Calculated properties

Compound; Space group; System; Theory; Remark; Result
MoNb2Si2; P4/mbm; -; DFT-PBEsol; -; "average DOS within approximately ±0.2 eV of the Fermi level 0.610 states/eV per atom; G_Hill 128.4 GPa; modulus of elasticity (Hill average) 322.2 GPa; c11 392.4 GPa; c12 145.9 GPa; c13 148.9 GPa"
Al4IrPt; C2/m; -; MS0; -; theoretical E_gap 0.00 eV
ZnCd3Te4; P3m1; -; DFT-r2SCAN; -; cell volume per atom 33.6 Å3/atom
Au5Fe; Cmmm; constrained to the PdAu5 lattice; DFT-HSE06; -; total magnetic moment per atom 0.62 μB per atom
HgTi8; I4/mmm; -; HSE12s; -; theoretical E_gap 0.00 eV
BCuS2; P21; -; DFT-PBEsol; -; "mass density 3.792 g/cm3; mean nearest-neighbor separation 1.922 angstrom; a-axis length 3.911 angstrom; lattice parameter b 4.635 angstrom; length of lattice vector c 6.691 angstrom; conventional unit cell angle β 90.64 deg"
La2NiCu3; Pmm2; -; PET-OMat-S (machine-learned potential); -; formation energy per atom -0.25 eV/atom
Cs3Ag2Br; P4/mmm; -; DFT (LDA); -; "c44 11.69 GPa; Poisson's ratio νH in the Hill approximation 0.269; vL (polycrystal) 2.270 km s⁻¹; polycrystalline shear wave velocity 1.276 km s⁻¹; Debye temperature from elastic wave velocities 127.5 K"
ClFILa; R3m; -; rVV10; -; cell volume per atom 27.7 Å3/atom
InKS2; I-4m2; -; WC; -; theoretical E_gap 1.41 eV
ordered In0.2Ga0.8P0.8Sb0.2; R3m; -; DFT-PBEsol; -; "c44 34.51 GPa; Poisson's ratio νH in the Hill approximation 0.265; Vickers hardness (empirical model) 5.960 GPa; vL (polycrystal) 5.138 km s⁻¹; polycrystalline shear wave velocity 2.906 km s⁻¹; Debye temperature from elastic wave velocities 339.8 K"
Sr3Ca3SnS8; R-3m; +1.5% uniaxial strain along [11-20]; DFT-r2SCAN; without LO-TO splitting; ω_max(Γ) 272 1/cm
H6NaOsY; F-43m; P = 4 GPa; DFT-PBEsol; -; cell volume per atom 9.0 Å3/atom
Al3NbRh2; P4/mmm; -; DFT-PBEsol; -; minimum optical phonon frequency ω_min at the Γ point (imaginary modes negative) 115.8 1/cm
CaZnGe; P4/nmm; -; PET-OMAD-S (machine-learned potential); -; formation energy per atom -0.54 eV/atom
CTaW; Cm; -; DFT-HSE06; -; theoretical E_gap 0.00 eV
BaCuLaO4; I4mm; ε_biax = +1% in the (001) plane; DFT-HSE06; doubtful: it relaxed to a cell whose proportions differ from the given one's by over 8%; cell volume per atom 14.2 Å3/atom
CdKSb; P63/mmc; -; DFT-r2SCAN; doubtful: two programs disagree under PBEsol; length of lattice vector c 10.26 angstrom
Sr2CoO2Cl2; I4/mmm; -; DFT-HSE06; -; formation energy per atom -2.40 eV/atom
ordered Hf0.5Zr0.5O2; Pmn21; under uniaxial strain of +1.5% in the [100] direction; DFT-PBEsol; -; theoretical minimum vertical band gap 3.204 eV
NiCuSn4; P4/mmm; -; DFT-PBEsol; -; average DOS within approximately ±0.2 eV of the Fermi level 0.362 states/eV per atom
F6PbRb2Zn; Fm-3m; -; DFT-PBEsol; -; average electron effective mass 0.70 m0
W5Nb3; P-4m2; -; WC; doubtful; average DOS within approximately ±0.2 eV of the Fermi level 0.823 states/eV per atom
ordered Sn0.25Ge0.5Si0.25O2; P-4; -; DFT-r2SCAN; without LO-TO splitting; ω_max(Γ) 1020 1/cm
Ti2Bi5S12; C2/m; -; DFT-PBEsol; -; bulk modulus B 54 GPa
Ga2NP; R3m; ε_biax = +3% in the (0001) plane; DFT-r2SCAN; -; cell volume per atom 16.3 Å3/atom
AlTaW2; P42/mmc; -; DFT-PBEsol; doubtful; average DOS within approximately ±0.2 eV of the Fermi level 0.406 states/eV per atom
LiScSe2; R-3m; -; DFT-PBEsol; -; cell volume per atom 19.9 Å3/atom
AgCuY2; P4/mmm; -; N12; -; cell volume per atom 22.1 Å3/atom
AsHg2I2; P-1; P = 6 GPa; PET-MAD-S 1.6+D3(BJ) (machine-learned potential); -; minimum optical phonon frequency ω_min at the Γ point (imaginary modes negative) 30.06 1/cm
ClSeV; P21/m; -; rVV10; doubtful: the run may have ended in a false, metastable or unconverged electronic or spin state; "average DOS within approximately ±0.4 eV of the Fermi level 0.603 states/eV per atom; spin polarization near the Fermi level -15.55 %; maximum zone-centre phonon frequency ω_max of the modelled cell 368.5 1/cm; max. atomic spin moment ms 0.317 μ_B"
AlCu2Ta; P4mm; -; DFT-PBEsol; -; "minimum optical phonon frequency ω_min at the Γ point (imaginary modes negative) 125.1 1/cm; e-ph resistivity at 300 K (I ∥ ab) 12.55 micro-ohm cm; e-ph resistivity at 300 K (I ∥ c) 15.05 micro-ohm cm; electron-phonon interaction constant lambda 0.294; mean free path le of conduction electrons at 300 K 9.469 nm"